Calculated properties

Calculations on MgCdSSe (Cm) with PET-OMAD-S (machine-learned potential) (remark: without LO-TO splitting) yield a highest zone-center phonon frequency of 325 cm⁻¹.
With r2SCAN, we obtain for the BaPdGe2 (10-10) surface (R-3m) (t_film = 12.4 Å) a mean distance to the nearest neighbour of 2.721 Å, a distance between the film's outermost nuclei of 11.33 Å and a shortest distance between two atoms of 2.431 Å.
With HSE06, we obtain for a neutral carbon monovacancy in Nb4MoCN4 (P3m1) (relative to the pure elements, supercell of 40 atoms) (remark: doubtful: it includes the strain energy of another functional's geometry) a formation energy of 3.2 eV.
With HISS, we obtain for Ca3Ag2Zn7 (R-3m) a calculated band gap of 0.0 eV.
With EV93, we obtain for PdPt3Ge2 (Pmc2_1) a density of states within about 0.4 eV of the Fermi level of 0.199 states/eV per atom.
With PBEsol, we obtain for neutral aluminum on the titanium site (14-fold site) in Ti6Al2P (P-62m) (54-atom supercell) a density of states within about 0.4 eV of the Fermi level of 0.922 states/eV per atom.
Calculations on La2LuScO6 (P-6m2) with HSE06 yield a calculated widest gap near the Fermi level of 4.893 eV and a calculated gap between filled and empty levels of 4.893 eV.
With HISS+SOC, we obtain for the (110) surface of CaTcF6 (Fm-3m) (8.8 Å film) a density of states within about 0.2 eV of the Fermi level of 0.655 states/eV per atom.
Calculations on a thin film exposing the (001) face of CeSbTe (~9 Å thick, outermost Te replaced by S) with WC yield a largest spin moment on one atom of 0.709 μB.
With r2SCAN+rVV10, we obtain for LiCuRuBr6 (R3) a largest spin moment on one atom of 0.964 μB.
Calculations on substitutional niobium on the tellurium site in Ag2TeSe4 (Pbam) (1-in-4 replacement) with r2SCAN yield a density of states within about 0.4 eV of the Fermi level of 0.459 states/eV per atom.
Calculations on Hf2RuAu6 (C2/m) with PBEsol yield a density of states within about 0.2 eV of the Fermi level of 0.364 states/eV per atom, a shear modulus (Hill average) of 56.09 GPa, a Young's modulus (Hill average) of 152.5 GPa, a Poisson's ratio (Hill average) of 0.359, a longitudinal speed of sound in a polycrystal of 3.798 km/s and a transverse speed of sound in a polycrystal of 1.780 km/s.